r2SCAN meta-GGA gives Bi diffusion by exchange with a vacancy in copper dialuminide (No. 140) (substitutional on the Al site, paired with V_Al) (remark: this method missed its lab check; an upper bound) an activation energy of diffusion at a fixed vacancy concentration of 0.42 eV.
transition-state theory on HSE06-D3(BJ)//r²SCAN+rVV10 predicts that the etch step CH3F(g) → CH3 (on 1 As) + F (on 1 Ga) (CH3F breaking its C-F bond) on clean In0.5Ga0.5As(110) surface (simulation box with 1.46 nm² in-plane area) (remark: not checked against measurements; the alloy is an ordered stand-in) has a log10(r/s⁻¹) for barrier crossing per vacant site from the gas at 1 Torr and 25 °C of -5.5, a log10(r/s⁻¹) for barrier crossing per vacant site from the gas at 1 Torr and 250 °C of -2.4, a log10(r/s⁻¹) for barrier crossing per vacant site from the gas at 1 Torr and 600 °C of -0.5, a log base 10 of the per-second reaction rate constant of the adsorbed species at 25 °C of -2.7, a log base 10 of the per-second reaction rate constant of the adsorbed species at 250 °C of 3.0 and a log base 10 of the per-second reaction rate constant of the adsorbed species at 600 °C of 6.0.